Q: What does r²SCAN give for a Si dangling bond (backed by two O and one Si) with added O near the interface of SiO2 on Si(110) (1.4 Å into the amorphous SiO2 from interface 1) (remark: one site in one model; shallow levels aren't counted; a lower structure may be missing; the passivant also bonds to other atoms)?
A: The defect charge stable across the Si bandgap is -1 e.